Simulation summary

La<sub>3</sub>Pt<sub>2</sub> in R-3, no. 148 by DFT (PBEsol) => formation energy per atom -0.92 eV atom⁻¹
Pt<sub>3</sub>NiGe<sub>2</sub>Si<sub>2</sub> in Pm, no. 6 by PET-OMat-S (machine-learned potential) => formation energy per atom -0.51 eV atom⁻¹
Cu<sub>2</sub>InAlO<sub>4</sub> in P-3m1, no. 164 by DFT (PBE) => formation energy per atom -1.51 eV atom⁻¹
Nb<sub>4</sub>SSe<sub>7</sub> in P3m1, no. 156 by DFT-LDA (remark: doubtful: it includes the strain energy of another functional's geometry) => formation energy per atom -0.95 eV atom⁻¹
YScBN<sub>3</sub> in C2/m, no. 12 by PET-MAD-S 1.6 (machine-learned potential) => formation energy per atom -1.45 eV atom⁻¹
WP in P63mc by WC => formation energy per atom 0.07 eV atom⁻¹
Au3Ga3Bi2 in Pmm2 by revTPSS (remark: doubtful: it includes the strain energy of another functional's geometry) => formation energy per atom 0.07 eV atom⁻¹
Ta<sub>5</sub>TiC<sub>3</sub>N<sub>3</sub> in Imm2, no. 44 by PET-OMat-S (machine-learned potential) => formation energy per atom -0.76 eV atom⁻¹
LaMnSi2O7 in Cmme by PBE+U => formation energy per atom -3.13 eV atom⁻¹
MgLaYO<sub>4</sub> in I4mm, no. 107 by DFT (PBE) => formation energy per atom -3.14 eV atom⁻¹
Al<sub>3</sub>PAsSb in Imm2, no. 44 by SevenNet-0 (machine-learned potential) => formation energy per atom -0.41 eV atom⁻¹
WTiSi<sub>2</sub> in Pmc2<sub>1</sub>, no. 26 by BLYP (remark: doubtful: it includes the strain energy of another functional's geometry) => formation energy per atom -0.09 eV atom⁻¹
VSiC<sub>2</sub> in P6<sub>3</sub>mc, no. 186 by revPBE (remark: doubtful: it includes the strain energy of another functional's geometry) => formation energy per atom 0.06 eV atom⁻¹
InBPAs in Pmm2, no. 25 by SCAN (remark: doubtful: it includes the strain energy of another functional's geometry) => formation energy per atom 0.06 eV atom⁻¹
TaWMo<sub>2</sub> in Fm-3m, no. 225 by DFT (PBE) => formation energy per atom -0.14 eV atom⁻¹
PbHfCSn in R3m, no. 160 by r2SCAN+rVV10 => formation energy per atom 0.17 eV atom⁻¹